Q: What does r2SCAN molecular dynamics give for the recoil ejection of NH2 from the surface of AlN(10-10):NH₂,H (NH₂ on each top Al, H on each top N) (outward momentum normal to the surface imparted to the entire NH₂ moiety, attached via 1 N–Al bond with its N lying 0.77 Å beneath the topmost atom, 0.93 nm² simulation cell, 0 K) (remark: not checked against measurements)?
A: The estimated residual outward kinetic energy of NH₂ after escape, for a recoil energy of 5.448 eV is 0.21 eV and the estimated residual outward kinetic energy of NH₂ after escape, for a recoil energy of 6.842 eV is 1.76 eV.